DFT results

Y2Ni4RuGe3 (space group P-4m2)
functional: r²SCAN
Ge 4s orbital occupancy per atom: 1.4
germanium 4s band centre (filled states only, Fermi level at zero): -9.43 eV
Ge 4p orbital occupancy per atom: 3.2
germanium 4p band centre (filled states only, Fermi level at zero): -3.60 eV

Sn2Sc6CO (space group Fm-3m)
functional: r²SCAN
C 2p orbital occupancy per atom: 3.5
carbon 2p band centre (filled states only, Fermi level at zero): -3.28 eV
O 2p orbital occupancy per atom: 5.0
oxygen 2p band centre (filled states only, Fermi level at zero): -6.88 eV

Au3Cs8Cl4F (space group R-3m)
functional: r2SCAN+rVV10
Cs 5p orbital occupancy per atom: 6.0
Cs 5p-band center vs. VBM (occupied states): -7.32 eV
Au 5d orbital occupancy per atom: 10
Au 5d-band center vs. VBM (occupied states): -1.23 eV
Cl 3p orbital occupancy per atom: 5.8
Cl 3p-band center vs. VBM (occupied states): -1.73 eV

CsKPbSe2 (space group C2/m)
functional: r2SCAN+rVV10
Cs 5p orbital occupancy per atom: 6.0
Cs 5p-band center vs. VBM (occupied states): -8.13 eV
K 3p orbital occupancy per atom: 6.0
K 3p-band center vs. VBM (occupied states): -13.95 eV
Pb 6s orbital occupancy per atom: 1.8
Pb 6s-band center vs. VBM (occupied states): -7.48 eV

Y2AuAl6Ge4 (yttrium gold aluminum germanide) (space group R-3m)
functional: r²SCAN
Ge 4s orbital occupancy per atom: 1.3
germanium 4s band centre (filled states only, Fermi level at zero): -9.60 eV
Ge 4p orbital occupancy per atom: 3.2
germanium 4p band centre (filled states only, Fermi level at zero): -3.61 eV

NpIBr6 (space group C2/m)
functional: r2SCAN+rVV10
Np 6d orbital occupancy per atom: 2.4
Np 5f orbital occupancy per atom: 3.9
Np 5f-band center vs. VBM (occupied states): -1.06 eV
I 5p orbital occupancy per atom: 4.8
I 5p-band center vs. VBM (occupied states): -1.06 eV
Br 4p orbital occupancy per atom: 5.1

Cr2ZnGeO6 (space group R3)
functional: r2SCAN+U
Ge 4p orbital occupancy per atom: 0.9
Ge 4p-band center vs. VBM (occupied states): -5.43 eV
O 2p orbital occupancy per atom: 5.1
O 2p-band center vs. VBM (occupied states): -3.65 eV

Hf-Zn-Al compound HfZn2Al3 (space group Cmmm)
functional: r²SCAN
Hf 5d orbital occupancy per atom: 3.7
hafnium 5d band centre (filled states only, Fermi level at zero): -2.42 eV
Zn 3d orbital occupancy per atom: 9.9
zinc 3d band centre (filled states only, Fermi level at zero): -7.92 eV
Al 3p orbital occupancy per atom: 2.5
aluminum 3p band centre (filled states only, Fermi level at zero): -3.94 eV

barium oxide (space group P6_3/m)
functional: r2SCAN+rVV10
Ba 5p orbital occupancy per atom: 6.0
Ba 5p-band center vs. VBM (occupied states): -10.97 eV
O 2p orbital occupancy per atom: 5.4
O 2p-band center vs. VBM (occupied states): -1.00 eV

YNiSi3 (yttrium nickel silicide) (space group I4mm)
functional: r²SCAN
Y 4d orbital occupancy per atom: 2.3
yttrium 4d band centre (filled states only, Fermi level at zero): -3.78 eV
Ni 3d orbital occupancy per atom: 8.9
nickel 3d band centre (filled states only, Fermi level at zero): -3.25 eV
Si 3p orbital occupancy per atom: 2.8
silicon 3p band centre (filled states only, Fermi level at zero): -4.60 eV

Yb-Pb compound Yb2Pb (space group P6_3/mmc)
functional: r²SCAN
Pb 6p orbital occupancy per atom: 2.9
lead 6p band centre (filled states only, Fermi level at zero): -2.07 eV

Ir-Nb-Ga compound Ir2NbGa (space group I4/mmm)
functional: r²SCAN
Ga 4p orbital occupancy per atom: 2.4
gallium 4p band centre (filled states only, Fermi level at zero): -4.63 eV